DFT results

Within SCAN+rVV10, a (100) slab of ScTe₄ (about 13 Å thick) is found to have an ionization potential of 5.15 eV.
Within HISS, a (110)-oriented surface of Ga₂PSb (space group I-42d) (8.2 Å film) is found to have an ionization potential of 5.54 eV.
Within r²SCAN, the (100) surface of Sr2CuCrO3S (space group P4/nmm) (3.9 Å film) is found to have an ionization potential of 1.71 eV.
Within HSE, a (110)-oriented surface of RbScO₂ (space group I-42d) (4.2 Å film) is found to have an ionization potential of 5.08 eV.
Within r²SCAN+rVV10, a 2D form of Sn₂HfSiO₆ (space group R3) (1 layer) is found to have an ionization potential of 5.88 eV.
A (100)-oriented surface of KH₂NiPO₅ (space group Pmn2₁) (8.3 Å film) was studied in HISS, where its ionization potential equals 7.45 eV.
A 2D form of Sr₂ZnO₂I₂ was studied in r²SCAN+D4, where its ionization potential equals 5.44 eV.
Within AM05, a (100)-oriented surface of CdHg₄Se₂Te₃ (space group I-4m2) (6.8 Å film) is found to have an ionization potential of 4.91 eV.
A 2D form of Cu₂CrS₄ (space group I-42m) (2 layers) was studied in optB88-vdW, where its ionization potential equals 5.54 eV.
A (111)-oriented surface of Cs₂PoAt₆ (space group Fm-3m) (13.8 Å film) was studied in GGA-PBEsol, where its ionization potential equals 5.30 eV.
The (100) surface of MgHg4STe4 (space group I-4m2) (6.8 Å film) was studied in PBEsol+D3, where its ionization potential equals 5.09 eV.
Within r²SCAN, a (11-20)-oriented surface of BaZnSi (space group P6₃/mmc) (8.6 Å film) is found to have an ionization potential of 3.00 eV.